Crystal; Symmetry; Theory; Remark; Computed band gap [eV]
KNd2CuS4; Cmcm; DD-r2SCANH; 4f levels left out; 2.2
Pb2UO5; C2/c; HSE; -; 3.1
ScW(PO4)3; R-3; HSE; -; 3.9
CuZn2InSe4; I-42m; HSE; -; 1.4